Computed values

| crystal | space group | method | Q$_{LSP}$ (−ε′/ε″) at 450 nm | spectral reflectance at 450 nm [%] | polarised reflectance contrast ΔR at 450 nm [points] |
|---|---|---|---|---|---|
| cobalt monoboride (CoB) | Pnma | r2SCAN meta-GGA | 0.22 | 51 | 18 |
| HfRe$_{2}$ | P6$_{3}$/mmc | r2SCAN meta-GGA | 0.01 | 54 | 6 |